Simulation summary

Crystal, Space group, Case, Theory, Remark, Result
α-quartz silica, P3₂21, "point defect Cᵢ, net charge -2 e", r2SCAN meta-GGA, such values missed their lab check; the frozen core may make Si's shifts 10 to 20% too large, "initial-state Si 2p core-level binding energy shift relative to pristine bulk for an atom 2.2 Å from the defect center (3rd highest value among 3 inequivalent site types at that distance) -2.96 eV; initial-state Si 2p core-level binding energy shift relative to the pristine crystal for an atom 2.2 Å from the defect center (2nd highest value among 3 inequivalent site types at that distance) -2.90 eV; initial-state Si 2p BE shift vs. pristine bulk (one atom at 2.2 Å from the defect center, highest-valued of 3 distinct environments there) -2.25 eV; initial-state Si 2p BE shift vs. pristine bulk (one atom, 3.4 Å from defect center) -1.72 eV"
4H-SiC, P63mc, "Zr on Si's site, 4H polytype, charge 0, on the Si site with 4 C at 1.88 to 1.89 Å", r2SCAN meta-GGA, such values missed their lab check; the frozen core may make Si's shifts 10 to 20% too large, "initial-state Si 2p core-level shift (CLS) in binding energy vs. pristine bulk, mean over 9 atoms 3.1 Å from the defect centre -0.01 eV; initial-state Si 2p BE shift vs. pristine bulk (one atom, 3.2 Å from defect center) 0.00 eV; initial-state Si 2p BE shift vs. pristine bulk (one atom, 4.9 Å from defect center) 0.18 eV"